At the r²SCAN level, Zr6TiN7 (R-3m) (+1.5% biaxial strain in the (0001) plane, other dimensions held) shows a DOS near E<sub>F</sub> (about ±0.4 eV) of 0.337 states/eV per atom. According to PBEsol, CuInSiO4 (I212121) (at 3 GPa) (remark: doubtful: it relaxed to a cell whose proportions differ from the given one's by over 8%) has a DOS near E<sub>F</sub> (about ±0.4 eV) of 0.373 states/eV per atom. At the r²SCAN level, Hf<sub>2</sub>CN (Pm, #6) (+2.4% shear, axes [001] and [100]) shows a DOS near E<sub>F</sub> (about ±0.4 eV) of 0.209 states/eV per atom, an E<sub>strain</sub> of 4.325 meV/atom and a shear stress component of 4.848 GPa. At the PBEsol level, YAg<sub>2</sub>Al<sub>3</sub> (P6/mmm, #191) shows a DOS near E<sub>F</sub> (about ±0.4 eV) of 0.396 states/eV per atom. At the PBE level, ordered PdTe<sub>0.5</sub>Se<sub>0.5</sub>S (P2<sub>1</sub>, #4) (at 6 GPa) shows a DOS near E<sub>F</sub> (about ±0.4 eV) of 0.546 states/eV per atom. At the PBE level, PtPb2 (P31m) shows a DOS near E<sub>F</sub> (about ±0.4 eV) of 0.540 states/eV per atom. At the PBEsol level, Ti3NbCo12 (Cmmm) (-2.25% biaxial strain in the (010) plane) shows a DOS near E<sub>F</sub> (about ±0.4 eV) of 1.216 states/eV per atom, an E<sub>strain</sub> of 18.86 meV/atom and an average in-plane stress (tensile positive) of -12.12 GPa. At the PBE level, MgCuZn4O6 (P3m1) (+3% biaxial strain in the (0001) plane, other dimensions held) (remark: doubtful: the average over energy may be far from the value at the Fermi level itself, and can even change the other way) shows a DOS near E<sub>F</sub> (about ±0.4 eV) of 0.253 states/eV per atom. At the PBE+D3(BJ) level, TaMoSe<sub>4</sub> (Pmmn, #59) ((010) biaxial strain, ε = +1.5%) (remark: doubtful) shows a DOS near E<sub>F</sub> (about ±0.4 eV) of 0.475 states/eV per atom. At the PBE level, TaGe<sub>2</sub> (tantalum digermanide) (Pnma, #62) (cell parameters taken from MoGe<sub>2</sub>) shows a DOS near E<sub>F</sub> (about ±0.4 eV) of 0.454 states/eV per atom. According to PBEsol, Co<sub>2</sub>NiPt<sub>2</sub>CuAl<sub>6</sub> (Pmm2, #25) has a DOS near E<sub>F</sub> (about ±0.4 eV) of 0.377 states/eV per atom. According to PBE, Hf<sub>3</sub>Ta<sub>3</sub>BC<sub>5</sub> (Cm, #8) ((001) biaxial strain, ε = +0.8%) has a DOS near E<sub>F</sub> (about ±0.4 eV) of 0.265 states/eV per atom. According to r²SCAN, Ta<sub>2</sub>RuN<sub>3</sub> (P3, #143) has a DOS near E<sub>F</sub> (about ±0.4 eV) of 0.329 states/eV per atom. According to PBEsol, ordered CoGe<sub>0.25</sub>Si<sub>0.75</sub> (P2<sub>1</sub>, #4) has a DOS near E<sub>F</sub> (about ±0.4 eV) of 0.617 states/eV per atom. According to PBEsol, ordered W<sub>0.125</sub>Mo<sub>0.875</sub>N (P-6m2, #187) (remark: doubtful: the average over energy may be far from the value at the Fermi level itself, and can even change the other way) has a DOS near E<sub>F</sub> (about ±0.4 eV) of 0.394 states/eV per atom. At the PBEsol level, Fe<sub>6</sub>SnGe<sub>2</sub>Si<sub>3</sub> (P3m1, #156) shows a DOS near E<sub>F</sub> (about ±0.4 eV) of 0.865 states/eV per atom, a spin polarization near E<sub>F</sub> of -59.57 % and a largest local magnetic moment (spin contribution) of 1.164 μ_B.